Calculated properties

We ran a calculation of masses (PBEsol's bands fitted to HSE06's, without spin-orbit coupling) on Mg2NiH4 (P-421c) (carriers: electrons) and found that its least vertical distance from the electrons' band to the next, near its edge, in HSE06 is 0.00 eV.